Simulation summary

SrRh₂SiAs (space group I4mm), V_Si× defect, 25-atom supercell, referenced to the pure elements; r2SCAN+SOC (remark: doubtful: it includes the strain energy of another functional's geometry); formation energy: 2.20 eV
Sc₅Pt₄Ga (space group P4/mmm), Sc_Pt× defect (site 2 of 2), 40-atom supercell, referenced to the pure elements; r2SCAN; formation energy: 2.58 eV
Pt₂Au₁₃ (space group P-1), Oᵢ× defect, 30-atom supercell, Pt-rich conditions; PBEsol; formation energy: 1.42 eV
Nb3W (space group R-3m), neutral Nb vacancy, 32-atom cell, Nb-rich; OFR2 (remark: doubtful: it includes the strain energy of another functional's geometry); formation energy: 3.15 eV
Hf2NbCr2C5 (space group R3m), neutral Hf vacancy (site 2 of 2), 40-atom cell, from the pure elements; PBEsol; formation energy: 7.87 eV
Ca₆VO₈ (space group I4/mmm), v_O× defect (5-fold site), 30-atom supercell, referenced to the pure elements; r2SCAN (remark: doubtful: it includes the strain energy of another functional's geometry); formation energy: 5.56 eV
Ni2H (space group P-3m1), neutral C interstitial, 27-atom cell, Ni-rich; AM05 (remark: doubtful: it includes the strain energy of another functional's geometry); formation energy: 0.20 eV
Cd₂ZnS₃ (space group Cm), V_Zn× defect (site 2 of 2), 36-atom supercell, referenced to the pure elements; r2SCAN+D3(BJ); formation energy: 4.64 eV
ScPd2AgGa2 (space group P-3m1), neutral Pd vacancy, 36-atom cell, from the pure elements; SevenNet-0 (machine-learned potential); formation energy: 1.44 eV
Sr2Rh3PtGa4 (space group P-4m2), neutral Ga vacancy (site 2 of 3), 30-atom cell, from the pure elements; r2SCAN; formation energy: 2.09 eV
ZrNbCo₄ (space group F-43m), V_Co× defect, 24-atom supercell, referenced to the pure elements; r2SCAN; formation energy: 2.22 eV
CaPbTi₂O₆ (space group P4mm), Pb_Ca× defect, 40-atom supercell, referenced to the pure elements; r2SCAN; formation energy: 4.17 eV
Sr₂MgAu₃Al₄ (space group P-4m2), V_Al× defect (site 2 of 3), 30-atom supercell, referenced to the pure elements; r2SCAN; formation energy: 1.53 eV
Sn₃Si₄C₃ (space group P1), V_C× defect (site 3 of 3), 30-atom supercell, referenced to the pure elements; PBEsol; formation energy: -2.46 eV
Cd2Zn2Se3Te (space group Pm), neutral Te interstitial, 32-atom cell, from the pure elements; PBEsol; formation energy: 1.81 eV
ZrCu₉In₂ (space group R-3m), V_In× defect, 36-atom supercell, referenced to the pure elements; WC (remark: doubtful: it includes the strain energy of another functional's geometry); formation energy: 2.03 eV